{"formula": "sapphire (Al2O3)", "case": "Cl_O-C_Al, charge state +2", "xc": "r²SCAN", "remark": "such values missed their lab check, which had only other elements", "initial-state Al 2p core-level binding-energy shift relative to the perfect crystal, averaged over 2 atoms 2.8 Å from the defect center [eV]": 1.15, "initial-state Al 2p BE shift vs. pristine bulk (one atom, 4.2 Å from defect center) [eV]": 0.58}
{"formula": "AlN", "case": "N_i-N_i, charge state 0", "xc": "r²SCAN", "remark": "such values missed their lab check, which had only other elements", "initial-state Al 2p BE shift vs. pristine bulk (one atom, 2.0 Å from defect center) [eV]": 0.29, "initial-state Al 2p BE shift vs. pristine bulk (one atom, 2.1 Å from defect center) [eV]": 0.01, "initial-state Al 2p BE shift vs. pristine bulk (one atom, 2.3 Å from defect center) [eV]": 0.05, "initial-state Al 2p BE shift vs. pristine bulk (one atom, 2.4 Å from defect center) [eV]": 0.28, "initial-state Al 2p core-level binding-energy shift relative to the perfect crystal, averaged over 2 atoms 2.8 Å from the defect center [eV]": 0.15, "initial-state Al 2p BE shift vs. pristine bulk (one atom, 3.3 Å from defect center) [eV]": -0.14}